First-principles data

Crystal & Symmetry & Method & Optical dielectric constant & Ionic dielectric constant & Index of refraction & Birefringence δ & sub-gap reflectivity R & α$_{e}$ [Å³ per formula unit] \\
\hline
IrSiSe & P21/c & r2SCAN & 14.7 & 3.89 & 3.84 & 0.271 & 0.344 & 10.2 \\
Sr$_{3}$La$_{4}$O$_{9}$ & Cc & r2SCAN & 4.20 & 22.8 & 2.05 & 0.013 & 0.118 & 32.1 \\